Ge2Sb2Te5 (GST225) (No. 1), 56% unlike-species pairs, P1 ordering
functional: PW91
remark: doubtful: it includes the strain energy of another functional's geometry
energy per atom referenced to the Cm atomic arrangement: -0.968 meV atom⁻¹

B2 rhodium aluminide (No. 221)
functional: TPSS
remark: doubtful
average band velocity magnitude at EF: 5.243 10⁵ m/s

Sn7CuO8 (No. 8)
functional: HSE06 hybrid DFT
maximum site-projected spin moment: 0.524 Bohr magnetons

NaGdNi6O8 (No. 146)
functional: PBE+U
maximum site-projected spin moment: 6.830 Bohr magnetons